Computed values

r2SCAN+rVV10 predicts that Bi5CuS8 (space group F-43m) has a nearest-neighbour Cu–S distance of 2.39 angstrom and a nearest-neighbour Bi–S distance of 2.65 angstrom.
r2SCAN+rVV10 gives monoclinic RbCuPaTe4 (rubidium copper protactinium telluride) (space group P2_1/m) a nearest-neighbour Cu–Te distance of 2.52 angstrom, a nearest-neighbour Pa–Te distance of 2.96 angstrom and a nearest-neighbour Rb–Te distance of 3.57 angstrom.
r2SCAN+rVV10 predicts that monoclinic InPS4 (space group P2_1/c) has a nearest-neighbour P–S distance of 2.05 angstrom and a nearest-neighbour In–S distance of 2.47 angstrom.
r2SCAN+rVV10 gives orthorhombic CsBi2Cl8 (cesium bismuth chloride) (space group Cmmm) a first-neighbor distance r(Cl–Cl) of 2.62 angstrom, a nearest-neighbour Bi–Cl distance of 2.72 angstrom and a nearest-neighbour Cs–Cl distance of 3.54 angstrom.
DFT (r2SCAN) predicts that rhombohedral La2AuAl6Ge4 (lanthanum gold aluminum germanide) (space group R-3m) has a nearest-neighbour Al–Ge distance of 2.55 angstrom, a nearest-neighbour Au–Al distance of 2.58 angstrom and a nearest-neighbour La–Ge distance of 3.10 angstrom.
r2SCAN+rVV10 predicts that monoclinic TaOAt2 (space group C2/m) has a nearest-neighbour Ta–O distance of 1.94 angstrom and a nearest-neighbour Ta–At distance of 2.86 angstrom.
r2SCAN+rVV10 predicts that orthorhombic Ba3As4 (barium arsenide) (space group Fdd2) has a first-neighbor distance r(As–As) of 2.46 angstrom and a nearest-neighbour Ba–As distance of 3.27 angstrom.
DFT (r2SCAN) gives monoclinic Na2NpO2Cl4 (space group C2/m) a nearest-neighbour Np–O distance of 1.74 angstrom, a nearest-neighbour Np–Cl distance of 2.68 angstrom and a nearest-neighbour Na–Cl distance of 2.93 angstrom.
DFT (r2SCAN) gives orthorhombic Y-Au-Al compound Y3Au2Al7 (space group Cmmm) a nearest-neighbour Au–Al distance of 2.47 angstrom and a nearest-neighbour Y–Al distance of 3.00 angstrom.
DFT (r2SCAN) gives tetragonal Y-Sc-Cu compound Y4ScCu5 (space group P4/mmm) a nearest-neighbour Sc–Cu distance of 2.81 angstrom and a nearest-neighbour Y–Cu distance of 2.98 angstrom.
DFT (r2SCAN) predicts that hexagonal Gd3Mg3PtGe2 (gadolinium magnesium platinum germanide) (space group P-62m) has a nearest-neighbour Mg–Pt distance of 2.77 angstrom, a nearest-neighbour Mg–Ge distance of 2.84 angstrom and a nearest-neighbour Gd–Pt distance of 3.01 angstrom.
DFT (r2SCAN) predicts that monoclinic Cr-Pd-Au compound CrPd8Au2 (space group C2/m) has a nearest-neighbour Cr–Pd distance of 2.72 angstrom, a first-neighbor distance r(Pd–Pd) of 2.72 angstrom and a nearest-neighbour Pd–Au distance of 2.78 angstrom.
DFT (r2SCAN) gives BaCuAlP2 (space group Cmme) a nearest-neighbour Cu–P distance of 2.19 angstrom, a nearest-neighbour Al–P distance of 2.40 angstrom and a nearest-neighbour Ba–P distance of 3.30 angstrom.
DFT (r2SCAN) gives tetragonal Pd7SbTe2 (space group I4/mmm) a nearest-neighbour Pd–Te distance of 2.69 angstrom, a first-neighbor distance r(Pd–Pd) of 2.79 angstrom and a nearest-neighbour Pd–Sb distance of 2.79 angstrom.
r2SCAN+rVV10 gives monoclinic Ag3AuCl8 (silver gold chloride) (space group C2/m) a nearest-neighbour Au–Cl distance of 2.30 angstrom and a nearest-neighbour Ag–Cl distance of 2.48 angstrom.
DFT (r2SCAN) gives Sc2ZrSe (space group Cmcm) a nearest-neighbour Sc–Se distance of 2.75 angstrom and a nearest-neighbour Zr–Se distance of 2.84 angstrom.
DFT (r2SCAN) gives monoclinic CaAlPaO5 (calcium aluminum protactinium oxide) (space group C2/c) a nearest-neighbour Al–O distance of 1.77 angstrom, a nearest-neighbour Pa–O distance of 2.16 angstrom and a nearest-neighbour Ca–O distance of 2.29 angstrom.
DFT (r2SCAN) predicts that monoclinic KCuTiS3 (potassium copper titanium sulfide) (space group P2_1/m) has a nearest-neighbour Cu–S distance of 2.24 angstrom, a nearest-neighbour Ti–S distance of 2.38 angstrom and a nearest-neighbour K–S distance of 3.15 angstrom.
r2SCAN+U gives orthorhombic NiIrO4 (nickel iridium oxide) (space group Cmmm) a nearest-neighbour Ir–O distance of 1.84 angstrom and a nearest-neighbour Ni–O distance of 2.00 angstrom.
r2SCAN+rVV10 gives orthorhombic KP5 (potassium phosphide) (space group Pmc2_1) a first-neighbor distance r(P–P) of 2.14 angstrom and a nearest-neighbour K–P distance of 3.14 angstrom.
r2SCAN+rVV10 predicts that FrK2Au3Bi2 (space group R-3m) has a nearest-neighbour Au–Bi distance of 2.75 angstrom, a first-neighbor distance r(K–K) of 3.41 angstrom and a nearest-neighbour Fr–Bi distance of 4.03 angstrom.
r2SCAN+rVV10 gives triclinic Y3InO (yttrium indium oxide) (space group P1) a nearest-neighbour Y–O distance of 2.18 angstrom and a first-neighbor distance r(In–In) of 2.99 angstrom.
DFT (r2SCAN) predicts that hexagonal HfTiCSb (space group P-6m2) has a nearest-neighbour Ti–C distance of 2.21 angstrom, a nearest-neighbour Hf–C distance of 2.27 angstrom, a nearest-neighbour Ti–Sb distance of 2.87 angstrom and a nearest-neighbour Hf–Sb distance of 2.99 angstrom.
DFT (r2SCAN) gives orthorhombic Ca-Pt-In compound Ca2Pt3In5 (space group Cmc2_1) a nearest-neighbour Pt–In distance of 2.72 angstrom and a nearest-neighbour Ca–Pt distance of 2.90 angstrom.